Computed values

Formula, Case, Method, Remark, Bader charge on the attacked Ti atom [e], Bader charge of the leaving oxygen [e], Bader charge of the molecule-derived O [e], Atoms-in-molecules (AIM) net charge of the transferred hydrogen [e]
amorphous TiSi2O6, "reaction Ti-O + H2O → Ti-OH + H-O of one molecule with one Ti-O bond, at one 1.81 Å bond picked as typical, with the attacked Ti bonded to 4 O, and the leaving O to 1 Si and 1 Ti at an angle of 155° to the bond, at the transition state", r2SCAN+rVV10, a learned potential made the glass; the attacked bond doesn't fully break, 2.33, -1.49, -1.27, 0.66